DFT results

At the RPBE//r2SCAN+rVV10 level, the reaction F(g) → F(surface) on (010) surface of NiSi (indexed in Pnma with b as the shortest axis), initially clean, following adsorption of 7.1 fluorine atoms per nm² (simulation cell with a 1.13 nm² cross-section parallel to the surface) (remark: not checked against measurements; a rebuilt layer, which a real surface needn't reach; the starting surface has a lower form) shows a mean differential reaction energy over the range from zero to this coverage of -4.80 eV. At the RPBE level, the fcc Cu(111) / L10 TiAl(101) junction (stack order bottom → top, 18:7 coincidence-lattice match, strained by at most 1%, twist angle 19° between consecutive crystals' close-packed rows) (remark: the same calculation in r2SCAN missed its lab check; an idealized interface) shows a work of adhesion between the lower Cu and the upper TiAl of 2.27 J/m².